r²SCAN+rVV10 run on wurtzite GaN with 4.17% Ca and 2.08% Ta on the cation sublattice, zero stress, one Ga45Ca2TaN48 SQS supercell, coherent switching path through the planar layered-hexagonal structure (remark: not checked against measurements) finished: polarization reversal barrier = 425.3 meV per formula unit, energy offset of the reversed-polarization state from the starting state, without dopant migration = 0.8 meV per formula unit, spontaneous polarisation along c, taken as half the switched charge = 130.9 μC/cm²
HSE06 on r²SCAN+rVV10 geometries run on polar orthorhombic (Pca21) HfO2 with Ca on 3.12% of the cation sites and compensating vacancies on 1.56% of the O sites, (111) film at 0% biaxial strain, one quasi-random Hf31CaO63 cell, uniform polarization reversal with oxygen crossing the cation planes, through Pbcm (remark: not checked against measurements) finished: polarization reversal barrier = 193.0 meV per formula unit